Q: What does GGA-PBEsol give for diffusion of the pair of substitutional Mo and a vacancy on Si sites along the (011) twin boundary in MnP-type NiSi (remark: not checked against measurements)?
A: The E_segr vs the same defect in bulk NiSi (<0 = bound) is -0.66 eV.